[HSE06] α-quartz GeO2 [P3_121], hafnium at the germanium position (Hf_Ge), charge +1, spin 1/2, about C1 symmetry, nucleus: O with 1 Ge at 1.74 Å and 1 Hf at 1.90 Å, 3.05 Å from the atom with the most spin: smallest-magnitude principal value of the ¹⁷O hyperfine tensor = 2.97 MHz, ¹⁷O HFC principal value Aii (second largest in magnitude) = 3.45 MHz, ¹⁷O A-tensor eigenvalue of largest magnitude = -25.5 MHz, A_iso^core(¹⁷O) = 8.29 MHz
[HSE06] α-Al2O3, germanium at the aluminum position next to an oxygen self-interstitial (Ge_Al–O_i), charge 0, spin 1/2, about C1 symmetry, nucleus: O with 3 Al at 1.83 to 2.03 Å and 1 Ge at 1.88 Å, 3.89 Å from the atom with the most spin (remark: this charge is never the stable one): smallest-magnitude principal value of the ¹⁷O hyperfine tensor = -16.5 MHz, ¹⁷O HFC principal value Aii (second largest in magnitude) = -16.7 MHz, ¹⁷O A-tensor eigenvalue of largest magnitude = -34.5 MHz, A_iso^core(¹⁷O) = 4.29 MHz
[HSE06] monoclinic HfO2 [P2_1/c], palladium at the hafnium position (Pd_Hf), charge +2, spin 1, about C1 symmetry, nucleus: O with 1 Pd at 2.10 Å and 3 Hf at 2.20 to 2.46 Å, 3.14 Å from the atom with the most spin: smallest-magnitude principal value of the ¹⁷O hyperfine tensor = -1.49 MHz, ¹⁷O HFC principal value Aii (second largest in magnitude) = -2.32 MHz, ¹⁷O A-tensor eigenvalue of largest magnitude = -16.0 MHz, A_iso^core(¹⁷O) = 4.04 MHz
[HSE06] α-quartz SiO2 [P3221], Re on Si's site, charge +2, spin 1/2, about C2 symmetry, nucleus: O with 2 Si at 1.58 to 1.63 Å, 4.08 Å from the atom with the most spin, mean of 2 alike: smallest-magnitude principal value of the ¹⁷O hyperfine tensor = -0.01 MHz, ¹⁷O HFC principal value Aii (second largest in magnitude) = -0.04 MHz, ¹⁷O A-tensor eigenvalue of largest magnitude = -2.17 MHz, A_iso^core(¹⁷O) = 0.43 MHz